{"compound": "hexagonal Rb2LiSb", "space_group": "P63/mmc", "method": "HSE06+D3", "calculated band-gap energy [eV]": 1.26}
{"compound": "monoclinic Sc4Ga4Ti7GeNb4Sb4O48", "space_group": "Cm", "method": "HSE06", "calculated band-gap energy [eV]": 3.47}